DFT results

Calculations on the C interstitial (C_i) in alpha-quartz SiO2 (charge +1, spin 1/2, about C1 symmetry, nucleus: O with 2 Si at 1.58 to 1.64 Å, 3.03 Å from the atom with the most spin) with r²SCAN on HSE06 geometries (remark: a lower, rearranged state exists; in a test radical the isotropic part was over 25% off the all-electron value) yield an isotropic ¹⁷O hyperfine coupling a of -11.5 MHz and an axial ¹⁷O hyperfine coupling b (A∥ = a + 2b) of -4.64 MHz.
With HSE06, we obtain for the Fe interstitial (Fe_i) in monoclinic HfO2 (charge +1, spin 3/2, about Ci symmetry, nucleus: O with 1 Fe at 2.04 Å and 3 Hf at 2.12 to 2.16 Å, 2.04 Å from the atom with the most spin, mean of 2 alike) an isotropic ¹⁷O hyperfine coupling a of -11.7 MHz, an axial ¹⁷O hyperfine coupling b (A∥ = a + 2b) of -1.91 MHz, a quadrupole coupling eQVzz/h of ¹⁷O of 1.68 MHz, a field-gradient asymmetry η of 0.60, a net spin on the atom (in its Voronoi cell) of 0.039 electrons and a net s spin on the atom (in its PAW sphere) of 0.004 electrons.